DFT results

C6H5K2NaO7 (space group P-1)
functional: r2SCAN+rVV10
mean Bader charge (K): 0.88 e
mean Bader charge (Na): 0.89 e
mean Bader charge (H): 0.16 e
mean Bader charge (C): 0.94 e
mean Bader charge (O): -1.30 e

Y<sub>6</sub>GeSi<sub>2</sub>S<sub>3</sub> (space group No. 12)
functional: r²SCAN
mean Bader charge (Y): 1.77 e
mean Bader charge (Ge): -1.99 e
mean Bader charge (Si): -2.01 e
mean Bader charge (S): -1.53 e